DFT results

DD-RSH-CAM predicts that K5V10O27F (#6) has a computed bandgap of 5.19 eV.

HSE06 gives PbS (Cmcm) a computed E_g^dir of 1.61 eV. As measured, PbS (rocksalt, Fm-3m) has a smallest direct gap of 0.41 eV (300 K, direct).

Boltzmann equation in r²SCAN, with Ac's mass set to 138.9 gives LaAc2BiThO4Te (#129) (temperature: 300, mass of: Ac, mass: 138.9) an off-diagonal share of the phonon thermal conductivity at 300 K from r2SCAN Boltzmann transport with one atomic species assigned a different mass of 4.09 %, a four-phonon scattering fraction for heat-carrying modes at 300 K from the Boltzmann transport equation with r2SCAN and an altered atomic mass for one element of 8.5 %, a κ-weighted median phonon MFP at 300 K with mass substitution on one element (Boltzmann transport, r2SCAN meta-GGA) of 21.3 nm, a lattice thermal conductivity along the a axis at 300 K from the Boltzmann transport equation in r2SCAN with the atomic mass of one element changed of 7.60 W/(m K), a b-direction κ_ph at 300 K from the Peierls–Boltzmann equation at the r²SCAN level, with one element assigned a different atomic mass of 7.60 W/(m K) and a phonon thermal conductivity in the c direction at 300 K from the BTE with r2SCAN force constants and one element assigned a different mass of 1.88 W/(m K).

r²SCAN+rVV10 predicts that CsSr2Bi (#166) has a magnetization M of 0.28 μ_B/atom.

DD-RSH-CAM with spin-orbit coupling gives MgAl2GeN4 (#121) a computed DD-RSH-CAM minimum direct gap minus fundamental gap of 0.00 eV.

r²SCAN's bands fitted to HSE06's (with spin-orbit coupling) gives Rb2GaAlSn4 (#9) (temperature: 600, bands: hse06, carriers: holes, doping: 19) an E_g of the adopted band structure in HSE06 with spin-orbit interaction of 0.56 eV.

HSE06 predicts that Cd2PI (#19) has a computed E_g^dir of 2.16 eV and a computed E_g (with SOC) of 2.08 eV.

r²SCAN with the coupling to phonons gives RaAu (Cmcm) a γ (r2SCAN) of 4.00 mJ/(mol K²).

PBEsol predicts that Sc3ZnN (Pm-3m) has a bulk elastic modulus of 113 GPa.

HSEsol predicts that Cu2CdTiSe4 (#31) has an electronic part of the relative permittivity (ε_el) of 8.47, a min ω_opt(Γ) of 38 cm⁻¹ and a highest zone-centre phonon wavenumber with the longitudinal-optical (LO) correction of 362 cm⁻¹.

r2SCAN gives ErHPo (#187) a mass density of 10.38 g/cc and an E_hull (compound itself excluded from the hull) of -8 meV per atom.

r2SCAN gives In2SnSe3 (#156) a cell volume per atom of 26.9 Å^3/atom.

r²SCAN+rVV10 gives cesium bismuthide (#225) a formation energy per atom of -0.54 eV/atom.

fully quasi-harmonic phonons in HSE06 (with r²SCAN's k-mesh correction) predicts that ScSbO4 (#65) has an α_V/3 (300 K, full QHA, HSE06) of 4.3 ppm/°C.

r2SCAN predicts that (NH4)4NbW4O15 (P-4) has a modulus of rigidity (G) of 124 GPa and an elastic modulus (E) of 312 GPa.

r²SCAN with the coupling to phonons gives Mg3InB4 (#187) (spin-orbit: if heavy) an electronic heat capacity coefficient calculated with r2SCAN, after any correction for spin-orbit interaction of 5.08 mJ/(mol K²).